Calculated properties

Within SevenNet-l3i5 (machine-learned potential), LuRu3B in Pm-3m, No. 221 is found to have an average volume per atom of 15 Å^3/atom.